Calculated properties

Within DFT (LDA), layer-doped Pca21 HfO2 (Y cation fraction 12.5%, adjacent cation planes parallel to the ab plane filled in succession, charge compensated by vacancies on 3.12% of the O sublattice) (relaxed lattice, Hf28Y4O62 simulation cell) (remark: a more distorted form of the stress-free polar phase is lower) is found to have a mean static permittivity (at fixed strain) of 21.4, a static permittivity along the long axis a (at fixed strain) of 18.9, a static permittivity along b (at fixed strain) of 22.4 and a static permittivity along the polar axis c (at fixed strain) of 22.9. tetragonal Hf0.75Zr0.25O2 (P42/nmc) whose O sites are 4.69% vacant, uncompensated (unstressed, disorder represented by a single Hf24Zr8O61 quasirandom cell) was studied in r²SCAN+rVV10 (remark: this method missed its lab check; functionals disagree widely), where its mean static permittivity (at fixed strain) equals 72.8, its lowest principal static permittivity (at fixed strain) equals 17.8, its middle principal static permittivity (at fixed strain) equals 93.7 and its highest principal static permittivity (at fixed strain) equals 107.1. tetragonal (P42/nmc) Hf0.5Zr0.5O2 with N on 6.25% of the anion sites and compensating vacancies on 3.12% of the O sites (stress-free, one quasi-random Hf16Zr16O58N4 cell) was studied in DFT-HSE06 (remark: the same calculation in r2SCAN+rVV10 missed its lab check; the tetragonal cell is distorted, and is tetragonal only on average; the cell is held, and may deform if free), where its mean static permittivity (at fixed strain) equals 38.1, its lowest principal static permittivity (at fixed strain) equals 22.3, its middle principal static permittivity (at fixed strain) equals 44.3 and its highest principal static permittivity (at fixed strain) equals 47.6. Within r²SCAN+rVV10 with PBEsol's Born charges and ε∞, rutile TiO2 ((110) film strained 25% of the way to the lattice of WO2, space group Imma, the ideal rutile cell's axes a ≤ b, single domain at 0 K and fixed strain) (remark: this method missed its lab check; undoped rutile TiO2 comes out much too soft) is found to have a mean static permittivity of 174, a static permittivity normal to the film of 137, a static permittivity along a of 144, a static permittivity along b of 144 and a static permittivity along c of 233. charge-compensated Lu-doped tetragonal Hf0.5Zr0.5O2 (P42/nmc) with Lu on 6.25% of cation sites and vacancies on 1.56% of O sites (in-plane lattice fixed to the polar phase's (001) plane at +2% biaxial strain, most stable orientation of this phase, one Hf15Zr15Lu2O63 special quasirandom structure) was studied in r²SCAN+rVV10 (remark: this method missed its lab check; the tetragonal cell is distorted, and is tetragonal only on average), where its mean static permittivity (at fixed strain) equals 17.4, its static permittivity normal to the film (at fixed strain, with its fourfold axis in the film's plane) equals 19.1, its lowest principal static permittivity (at fixed strain) equals 13.9, its middle principal static permittivity (at fixed strain) equals 18.7 and its highest principal static permittivity (at fixed strain) equals 19.7. polar orthorhombic (Pca21) HfO2 with Ti on 12.5% of the cation sites ((111) film at -2% biaxial strain, one quasi-random Hf28Ti4O64 cell) was studied in DFT (LDA) (remark: not checked against measurements), where its mean static permittivity (at fixed strain) equals 22.7, its static permittivity normal to the film (at fixed strain) equals 24.5, its mean optical permittivity equals 5.50, its static permittivity along the long axis a (at fixed strain) equals 20.6, its static permittivity along b (at fixed strain) equals 25.1 and its static permittivity along the polar axis c (at fixed strain) equals 22.5. tetragonal (P42/nmc) Hf0.5Zr0.5O2 with Ba on 6.25% of the cation sites and compensating vacancies on 3.12% of the O sites (clamped to the polar phase's (001) plane at +2% biaxial strain, in its own lowest orientation, one quasi-random Hf15Zr15Ba2O62 cell) was studied in DFT (LDA) (remark: the same calculation in r2SCAN+rVV10 missed its lab check; the tetragonal cell is distorted, and is tetragonal only on average), where its mean static permittivity (at fixed strain) equals 28.8, its static permittivity normal to the film (at fixed strain, with its fourfold axis in the film's plane) equals 32.0, its lowest principal static permittivity (at fixed strain) equals 24.0, its middle principal static permittivity (at fixed strain) equals 29.6 and its highest principal static permittivity (at fixed strain) equals 32.8. tetragonal Hf0.5Zr0.5O2:Sc,W (P42/nmc, 6.25% Sc and 3.12% W relative to all cations) (unstressed, disorder represented by a single Zr15Hf14Sc2WO64 quasirandom cell) was studied in DFT (LDA) (remark: the same calculation in r2SCAN+rVV10 missed its lab check), where its mean static permittivity (at fixed strain) equals 46.5, its lowest principal static permittivity (at fixed strain) equals 20.4, its middle principal static permittivity (at fixed strain) equals 55.1 and its highest principal static permittivity (at fixed strain) equals 63.9. tetragonal (P42/nmc) HfO2 co-doped with Al on 6.25% and Ce on 3.12% of the cation sites, with compensating vacancies on 1.56% of the O sites (unstressed, disorder represented by a single Hf29Al2CeO63 quasirandom cell) was studied in DFT-HSE06 (remark: the same calculation in r2SCAN+rVV10 missed its lab check; the tetragonal cell is distorted, and is tetragonal only on average), where its mean static permittivity (at fixed strain) equals 30.1, its lowest principal static permittivity (at fixed strain) equals 19.9, its middle principal static permittivity (at fixed strain) equals 32.6 and its highest principal static permittivity (at fixed strain) equals 37.8. Within r²SCAN+rVV10, Ca-substituted m-phase Hf0.5Zr0.5O2 (P21/c) with a Ca cation fraction of 3.12% and a compensating O-vacancy fraction of 1.56% (in-plane lattice fixed to the polar phase's (111) plane at 0% biaxial strain, most stable orientation of this phase, one Zr16Hf15CaO63 special quasirandom structure) (remark: not checked against measurements; the monoclinic phase is strongly distorted) is found to have a mean static permittivity (at fixed strain) of 28.9, a static permittivity normal to the film (at fixed strain, with its long axis at about 55° to the film's normal, its twofold axis at about 55° to the film's normal and the normal within its acute angle) of 23.3, a mean optical permittivity of 4.67, a lowest principal static permittivity (at fixed strain) of 16.6, a middle principal static permittivity (at fixed strain) of 23.9 and a highest principal static permittivity (at fixed strain) of 46.2. Within DFT-PBEsol, charge-compensated Sr-doped tetragonal HfO2 (P42/nmc) with Sr on 9.38% of cation sites and vacancies on 4.69% of O sites (unstressed, disorder represented by a single Hf29Sr3O61 quasirandom cell) (remark: the same calculation in r2SCAN+rVV10 missed its lab check; the tetragonal cell is distorted, and is tetragonal only on average) is found to have a mean static permittivity (at fixed strain) of 28.0, a lowest principal static permittivity (at fixed strain) of 24.2, a middle principal static permittivity (at fixed strain) of 28.0 and a highest principal static permittivity (at fixed strain) of 31.8. Within DFT-r2SCAN, Hf0.5Zr0.5O2 in the monoclinic P21/c structure with 1.56% O-site vacancies, uncompensated (in-plane lattice fixed to the polar phase's (111) plane at +2% biaxial strain, most stable orientation of this phase, one Hf16Zr16O63 special quasirandom structure) (remark: not checked against measurements) is found to have a mean static permittivity (at fixed strain) of 20.2, a static permittivity normal to the film (at fixed strain, with its long axis at about 55° to the film's normal, its twofold axis at about 55° to the film's normal and the normal within its obtuse angle) of 20.9, a mean optical permittivity of 5.04, a lowest principal static permittivity (at fixed strain) of 16.6, a middle principal static permittivity (at fixed strain) of 21.6 and a highest principal static permittivity (at fixed strain) of 22.3. Within DFT-r2SCAN, tetragonal (P42/nmc) ZrO2 with N on 1.56% of the anion sites and F on 1.56% of the anion sites (relaxed lattice, Zr32O62NF simulation cell) (remark: the same calculation in r2SCAN+rVV10 missed its lab check) is found to have a mean static permittivity (at fixed strain) of 60.8, a lowest principal static permittivity (at fixed strain) of 18.5, a middle principal static permittivity (at fixed strain) of 78.3 and a highest principal static permittivity (at fixed strain) of 85.6. Within DFT-PBEsol, polar orthorhombic HfO2 whose cation sites are 6.25% La and 3.12% Ce, with 1.56% of the O sites vacant to compensate (unstressed, disorder represented by a single Hf29La2CeO63 quasirandom cell) is found to have a mean static permittivity (at fixed strain) of 24.2, a static permittivity along the long axis a (at fixed strain) of 21.4, a static permittivity along b (at fixed strain) of 25.9 and a static permittivity along the polar axis c (at fixed strain) of 25.2. Ga-substituted m-phase ZrO2 (P21/c) with a Ga cation fraction of 6.25% and a compensating O-vacancy fraction of 1.56% (in-plane lattice fixed to the polar phase's (001) plane at -1% biaxial strain, most stable orientation of this phase, one Zr30Ga2O63 special quasirandom structure) was studied in DFT-r2SCAN (remark: not checked against measurements), where its mean static permittivity (at fixed strain) equals 19.6, its static permittivity normal to the film (at fixed strain, with its long axis along the film's normal and its twofold axis in the film's plane) equals 16.9, its mean optical permittivity equals 4.81, its lowest principal static permittivity (at fixed strain) equals 16.4, its middle principal static permittivity (at fixed strain) equals 20.8 and its highest principal static permittivity (at fixed strain) equals 21.7. SrTiO3 perovskite ((110) film at 0% biaxial strain, space group Cm, pseudocubic axes a ≤ b, single domain at 0 K and fixed strain) was studied in DFT (LDA) (remark: the same calculation in r2SCAN+rVV10 missed its lab check; a very soft mode makes the permittivity uncertain normal to the film; functionals disagree over twofold along one direction; functionals disagree on how polar it is; the cell is polar, so this may be a frozen ferroelectric's response; its symmetry isn't settled; omits the quantum motion that keeps real SrTiO3 non-polar), where its mean static permittivity equals 4270, its static permittivity normal to the film equals 890, its static permittivity along a equals 740, its static permittivity along b equals 650 and its static permittivity along c equals 11420. Within DFT-PBEsol, monoclinic (P21/c) ZrO2 with Ce on 12.5% of the cation sites (clamped to the polar phase's (001) plane at 0% biaxial strain, in its own lowest orientation, one quasi-random Zr28Ce4O64 cell) (remark: not checked against measurements) is found to have a mean static permittivity (at fixed strain) of 22.3, a static permittivity normal to the film (at fixed strain, with its long axis along the film's normal and its twofold axis in the film's plane) of 18.9, a mean optical permittivity of 5.60, a lowest principal static permittivity (at fixed strain) of 18.7, a middle principal static permittivity (at fixed strain) of 23.5 and a highest principal static permittivity (at fixed strain) of 24.7. Within DFT-HSE06, tetragonal (P42/nmc) Hf0.5Zr0.5O2 with S on 3.12% of the anion sites (unstressed, disorder represented by a single Hf16Zr16O62S2 quasirandom cell) (remark: the same calculation in r2SCAN+rVV10 missed its lab check; the tetragonal cell is distorted, and is tetragonal only on average; the cell is held, and may deform if free; functionals disagree widely) is found to have a mean static permittivity (at fixed strain) of 29.8, a lowest principal static permittivity (at fixed strain) of 19.3, a middle principal static permittivity (at fixed strain) of 33.8 and a highest principal static permittivity (at fixed strain) of 36.3. Within DFT (LDA), polar orthorhombic (Pca21) Hf0.5Zr0.5O2 with Mg on 3.12% of the cation sites and compensating vacancies on 1.56% of the O sites ((111) film at -3% biaxial strain, one quasi-random Zr16Hf15MgO63 cell) (remark: not checked against measurements) is found to have a mean static permittivity (at fixed strain) of 22.4, a static permittivity normal to the film (at fixed strain) of 23.9, a mean optical permittivity of 5.27, a static permittivity along the long axis a (at fixed strain) of 18.7, a static permittivity along b (at fixed strain) of 22.8 and a static permittivity along the polar axis c (at fixed strain) of 25.6. Pca2₁ HfO2 with 3.12% Mn on cation sites, compensated by vacancies on 1.56% of O sites (unstressed, disorder represented by a single Hf31MnO63 quasirandom cell) was studied in r²SCAN+rVV10, where its mean static permittivity (at fixed strain) equals 20.8, its static permittivity along the long axis a (at fixed strain) equals 18.6, its static permittivity along b (at fixed strain) equals 22.1 and its static permittivity along the polar axis c (at fixed strain) equals 21.7. La-substituted m-phase HfO2 (P21/c) with a La cation fraction of 6.25% and a compensating O-vacancy fraction of 1.56% (in-plane lattice fixed to the polar phase's (001) plane at -1% biaxial strain, most stable orientation of this phase, one Hf30La2O63 special quasirandom structure) was studied in r²SCAN+rVV10 (remark: not checked against measurements), where its mean static permittivity (at fixed strain) equals 17.6, its static permittivity normal to the film (at fixed strain, with its long axis along the film's normal and its twofold axis in the film's plane) equals 15.5, its mean optical permittivity equals 4.61, its lowest principal static permittivity (at fixed strain) equals 15.0, its middle principal static permittivity (at fixed strain) equals 18.6 and its highest principal static permittivity (at fixed strain) equals 19.2. Within DFT-PBEsol, polar orthorhombic (Pca21) HfO2 with Y on 12.5% of the cation sites and compensating vacancies on 3.12% of the O sites (stress-free, one quasi-random Hf28Y4O62 cell) is found to have a mean static permittivity (at fixed strain) of 23.6, a static permittivity along the long axis a (at fixed strain) of 20.3, a static permittivity along b (at fixed strain) of 23.9 and a static permittivity along the polar axis c (at fixed strain) of 26.6. Within DFT-PBEsol, tetragonal (P42/nmc) ZrO2 with Sr on 6.25% of the cation sites and compensating vacancies on 3.12% of the O sites (clamped to the polar phase's (111) plane at -2% biaxial strain, in its own lowest orientation, one quasi-random Zr30Sr2O62 cell) (remark: the same calculation in r2SCAN+rVV10 missed its lab check; the tetragonal cell is distorted, and is tetragonal only on average; linear only in small fields; functionals disagree widely) is found to have a mean static permittivity (at fixed strain) of 219.4, a static permittivity normal to the film (at fixed strain, with its fourfold axis at about 55° to the film's normal) of 80.9, a lowest principal static permittivity (at fixed strain) of 26.5, a middle principal static permittivity (at fixed strain) of 35.0 and a highest principal static permittivity (at fixed strain) of 596.8. HfO2 in the polar orthorhombic phase (space group Pca2_1, No. 29) with uncompensated V_O on 6.25% of O sites (relaxed lattice, Hf32O60 simulation cell) was studied in r²SCAN+rVV10 (remark: not checked against measurements), where its mean static permittivity (at fixed strain) equals 21.8, its mean optical permittivity equals 5.72, its static permittivity along the long axis a (at fixed strain) equals 20.3, its static permittivity along b (at fixed strain) equals 23.4 and its static permittivity along the polar axis c (at fixed strain) equals 21.8. Within DFT-r2SCAN, charge-compensated Mg-doped tetragonal Hf0.5Zr0.5O2 (P42/nmc) with Mg on 6.25% of cation sites and vacancies on 3.12% of O sites (in-plane lattice fixed to the polar phase's (111) plane at 0% biaxial strain, most stable orientation of this phase, one Hf15Zr15Mg2O62 special quasirandom structure) (remark: the same calculation in r2SCAN+rVV10 missed its lab check; the tetragonal cell is distorted, and is tetragonal only on average) is found to have a mean static permittivity (at fixed strain) of 34.4, a static permittivity normal to the film (at fixed strain, with its fourfold axis at about 55° to the film's normal) of 33.8, a lowest principal static permittivity (at fixed strain) of 20.6, a middle principal static permittivity (at fixed strain) of 34.7 and a highest principal static permittivity (at fixed strain) of 47.9. Within DFT-PBEsol, polar orthorhombic (Pca21) HfO2 with Gd on 6.25% of the cation sites and compensating vacancies on 1.56% of the O sites ((001) film at +2% biaxial strain, one quasi-random Hf30Gd2O63 cell) (remark: not checked against measurements) is found to have a mean static permittivity (at fixed strain) of 25.1, a static permittivity normal to the film (at fixed strain) of 25.5, a mean optical permittivity of 5.07, a static permittivity along the long axis a (at fixed strain) of 21.5, a static permittivity along b (at fixed strain) of 28.3 and a static permittivity along the polar axis c (at fixed strain) of 25.5. charge-compensated Ba-doped tetragonal Hf0.5Zr0.5O2 (P42/nmc) with Ba on 9.38% of cation sites and vacancies on 4.69% of O sites (unstressed, disorder represented by a single Zr15Hf14Ba3O61 quasirandom cell) was studied in DFT (LDA) (remark: the same calculation in r2SCAN+rVV10 missed its lab check; the tetragonal cell is distorted, and is tetragonal only on average), where its mean static permittivity (at fixed strain) equals 29.2, its lowest principal static permittivity (at fixed strain) equals 25.4, its middle principal static permittivity (at fixed strain) equals 29.5 and its highest principal static permittivity (at fixed strain) equals 32.8. cation-codoped polar orthorhombic Hf0.5Zr0.5O2 containing Gd (12.5% of cation sites) and Nb (12.5% of cation sites) (unstressed, disorder represented by a single Hf12Zr12Gd4Nb4O64 quasirandom cell) was studied in DFT-PBEsol, where its mean static permittivity (at fixed strain) equals 27.5, its static permittivity along the long axis a (at fixed strain) equals 23.4, its static permittivity along b (at fixed strain) equals 30.4 and its static permittivity along the polar axis c (at fixed strain) equals 28.6. Within r²SCAN+rVV10, tetragonal (P42/nmc) ZrO2 co-doped with Gd on 12.5% and Si on 6.25% of the cation sites, with compensating vacancies on 3.12% of the O sites (unstressed, disorder represented by a single Zr26Gd4Si2O62 quasirandom cell) (remark: this method missed its lab check; the tetragonal cell is distorted, and is tetragonal only on average) is found to have a mean static permittivity (at fixed strain) of 30.6, a lowest principal static permittivity (at fixed strain) of 25.0, a middle principal static permittivity (at fixed strain) of 32.6 and a highest principal static permittivity (at fixed strain) of 34.3. titanium-doped HfO2, monoclinic P21/c polymorph, 12.5% cation-site doping (unstressed, disorder represented by a single Hf28Ti4O64 quasirandom cell) was studied in DFT-PBEsol, where its mean static permittivity (at fixed strain) equals 20.6, its lowest principal static permittivity (at fixed strain) equals 16.1, its middle principal static permittivity (at fixed strain) equals 21.6 and its highest principal static permittivity (at fixed strain) equals 24.0. Pca2₁ Hf0.5Zr0.5O2 with 6.25% Ca on cation sites, compensated by vacancies on 3.12% of O sites (unstressed, disorder represented by a single Hf15Zr15Ca2O62 quasirandom cell) was studied in DFT-HSE06, where its mean static permittivity (at fixed strain) equals 22.6, its static permittivity along the long axis a (at fixed strain) equals 19.8, its static permittivity along b (at fixed strain) equals 23.1 and its static permittivity along the polar axis c (at fixed strain) equals 24.9. Within DFT (LDA), B-substituted m-phase ZrO2 (P21/c) with a B cation fraction of 6.25% and a compensating O-vacancy fraction of 1.56% (unstressed, disorder represented by a single Zr30B2O63 quasirandom cell) is found to have a mean static permittivity (at fixed strain) of 18.2, a lowest principal static permittivity (at fixed strain) of 15.9, a middle principal static permittivity (at fixed strain) of 18.8 and a highest principal static permittivity (at fixed strain) of 20.0.